DFT results

Cu₈PtNi (space group P4/m, no. 83), -0.8% (001) biaxial strain / PET-MAD-S 1.6 (machine-learned potential) / E(ε) − E(0) 0.837 meV per atom / mean in-plane stress σ_∥ (positive = tensile) -1.466 GPa
ZnCdMg₂O₄ (space group P4̄m2, no. 115), +1% (001) biaxial strain / SCAN / E(ε) − E(0) 0.893 meV per atom / mean in-plane stress σ_∥ (positive = tensile) 1.017 GPa
Cd₃Se₂Te (space group P3m1, no. 156), ε_biax = +3% in the (0001) plane, all other strains zero / SevenNet-0 (machine-learned potential) / E(ε) − E(0) 14.09 meV per atom / mean in-plane stress σ_∥ (positive = tensile) 2.244 GPa
Fe5Ga (space group C2/m), +1.6% uniaxial strain along [010] / PET-OMat-S (machine-learned potential) / E(ε) − E(0) 1.755 meV per atom / axial stress under uniaxial loading (tensile positive) 2.971 GPa
SnZnCu₂S₃Se (space group P1, no. 1), under uniaxial strain of +2% in the [010] direction, other dimensions fixed / PET-OMAD-S+D3(BJ) (machine-learned potential) / E(ε) − E(0) 2.369 meV per atom / axial stress under uniaxial loading (tensile positive) 1.929 GPa
IrN2 (space group P21/c), +0.75% uniaxial strain along [100] / PET-OMat-S (machine-learned potential) / E(ε) − E(0) 1.059 meV per atom / axial stress under uniaxial loading (tensile positive) 4.823 GPa
Au₂Ti (space group I4/mmm, no. 139), +0.8% uniaxial deformation along [100] / MACE-MPA-0 (machine-learned potential) / E(ε) − E(0) 0.296 meV per atom / axial stress under uniaxial loading (tensile positive) 0.677 GPa
PdWHf₂ (space group P4/mmm, no. 123), +4.5% uniaxial deformation along [110] / PET-OMat-S (machine-learned potential) / E(ε) − E(0) 18.01 meV per atom / axial stress under uniaxial loading (tensile positive) 7.080 GPa
VTlCs₂Se₄ (space group I4̄2m, no. 121), -1.5% uniaxial deformation along [110] / PBEsol / E(ε) − E(0) 0.028 meV per atom / axial stress under uniaxial loading (tensile positive) -0.019 GPa
SrC₂-I, +1% (100) biaxial strain / r2SCAN / E(ε) − E(0) 1.538 meV per atom / mean in-plane stress σ_∥ (positive = tensile) 1.336 GPa
GaAlIn₂P₂Sb₂ (space group Cm, no. 8), -1.6% (010) biaxial strain / PBEsol / E(ε) − E(0) 5.192 meV per atom / mean in-plane stress σ_∥ (positive = tensile) -1.953 GPa
BiLaBa₂O₆ (space group C2/m, no. 12), under uniaxial strain of -4.5% in the [010] direction, other dimensions fixed / PBEsol / E(ε) − E(0) 20.17 meV per atom / axial stress under uniaxial loading (tensile positive) -8.903 GPa
ordered Sc₀.₅Al₀.₅N (space group P4/mmm, no. 123), -0.8% (001) biaxial strain / N12 / E(ε) − E(0) 2.008 meV per atom / mean in-plane stress σ_∥ (positive = tensile) -3.986 GPa
Sn₃Si₄C₃ (space group R3m, no. 160), ε_biax = +3% in the (0001) plane, all other strains zero / HISS (remark: doubtful) / E(ε) − E(0) 22.89 meV per atom
Zn₂MgS₂Se (space group I4̄m2, no. 119), shear strain of +1.5% between the [110] and [001] directions / LDA / E(ε) − E(0) 0.477 meV per atom / shear component of the stress tensor 0.496 GPa
CsO (space group Cmce, no. 64), +2.25% uniaxial deformation along [010] / PBEsol / E(ε) − E(0) 1.192 meV per atom / axial stress under uniaxial loading (tensile positive) 0.660 GPa
L10 CuAu, +2% uniaxial deformation along [100] / r²SCAN+SOC (remark: doubtful) / E(ε) − E(0) 1.734 meV per atom
WAlInO₆ (space group P3̄1c, no. 163), +2% (0001) biaxial strain / r2SCAN / E(ε) − E(0) 10.53 meV per atom / mean in-plane stress σ_∥ (positive = tensile) 7.562 GPa
ordered Sn₀.₅Ge₀.₂Si₀.₃ (space group Imm2, no. 44), -1.6% (100) biaxial strain / GFN1-xTB (tight binding) / E(ε) − E(0) 2.792 meV per atom / mean in-plane stress σ_∥ (positive = tensile) -0.886 GPa
orthorhombic SnSe (space group Pnma, no. 62), -0.8% uniaxial deformation along [100] / rVV10 / E(ε) − E(0) 0.264 meV per atom / axial stress under uniaxial loading (tensile positive) -0.364 GPa
Al₂AgNaS₄ (space group I4̄, no. 82), +1% (001) biaxial strain / r2SCAN / E(ε) − E(0) 0.580 meV per atom / mean in-plane stress σ_∥ (positive = tensile) 0.423 GPa
BiGaO3 (space group Pcca), +1.2% uniaxial strain along [001] / PBEsol / E(ε) − E(0) 0.390 meV per atom / axial stress under uniaxial loading (tensile positive) 0.752 GPa
Ge₆SSeTe₄ (space group P3m1, no. 156), -1% (0001) biaxial strain / r²SCAN+rVV10 / E(ε) − E(0) 1.595 meV per atom / mean in-plane stress σ_∥ (positive = tensile) -1.014 GPa
Co4P4SeS3 (space group R3), -1.2% biaxial strain in the (10-10) plane / PBEsol / E(ε) − E(0) 4.552 meV per atom / mean in-plane stress σ_∥ (positive = tensile) -4.761 GPa